DFT results

[DFT (PBEsol)] MnGe (P213, no. 198), (001) surface, 4.7 Å thick film: surface energy = 1.6 J m-2
[DFT (PBE)] TiNbSi2 (Immm, no. 71), (100) surface, 5.4 Å thick film: surface energy = 1.9 J m-2
[revPBE] YSc2N3 (Immm), (010) surface, 7.0 Å film (remark: doubtful: it includes the strain energy of another functional's geometry): surface energy = 1.0 J m-2
[DFT (PBE)] hexagonal La2O3 (P-3m1, no. 164), (0001) surface, 18.1 Å thick film: surface energy = 0.7 J m-2
[DFT-LDA] Y4SeSTe4 (Imm2, no. 44), (100) surface, 8.9 Å thick film: surface energy = 0.7 J m-2
[MACE-MPA-0 (machine-learned potential)] Al3PAs2 (Imm2, no. 44), (010) surface, 18.0 Å thick film: surface energy = 0.6 J m-2
[PET-OMat-S (machine-learned potential)] Ti5VN6 (C2/m, no. 12), (100) surface, 12.6 Å thick film: surface energy = 1.0 J m-2
[MACE-MPA-0 (machine-learned potential)] NbAs (I41md, no. 109), (110) surface, 4.9 Å thick film: surface energy = 1.4 J m-2
[DFT (PBEsol)] TaWO4 (Cmmm, no. 65), (010) surface, 14.2 Å thick film (remark: doubtful: it includes the strain energy of another functional's geometry): surface energy = 1.4 J m-2
[CHGNet 0.3.0 (machine-learned potential)] CeFeSi (P4/nmm, no. 129), (100) surface, 4.0 Å thick film: surface energy = 0.9 J m-2
[PET-OMat-S (machine-learned potential)] Pd2Co3NiO6 (C2/m, no. 12), (100) surface, 14.2 Å thick film: surface energy = 0.9 J m-2
[SevenNet-l3i5 (machine-learned potential)] rock-salt ZrN (Fm-3m, no. 225), (001) surface, 18.2 Å thick film: surface energy = 1.2 J m-2
[SevenNet-0 (machine-learned potential)] pyrite-type SnO2 (Pa-3), (001) surface, 10.2 Å film: surface energy = 1.3 J m-2
[DFT (PBEsol)] Y2Sc3N5 (Immm, no. 71), (010) surface, 9.3 Å thick film: surface energy = 1.1 J m-2
[PET-MAD-S 1.6 (machine-learned potential)] AuCd (P-6m2), (11-20) surface, 7.6 Å film: surface energy = 0.7 J m-2
[PET-MAD-S 1.6 (machine-learned potential)] Li3Bi (P63/mmc, no. 194), (0001) surface, 4.2 Å thick film: surface energy = 0.4 J m-2